Calculated properties

Q: What does DFT (PBEsol) give for ScInAl2N4 (space group P4/mmm)?
A: The lattice constant a is 3.082 Å, the lattice constant c is 8.711 Å, the density is 5.414 g/cm³ and the mean distance to the nearest neighbour is 2.144 Å.

Q: What does DFT (PBE) give for CoNi4Si10 (space group Immm) (-3% biaxial strain in the (100) plane)?
A: The density of states within about 0.4 eV of the Fermi level is 0.223 states/eV per atom, the energy relative to the unstrained cell is 19.66 meV/atom and the mean in-plane stress, positive in tension is -8.466 GPa.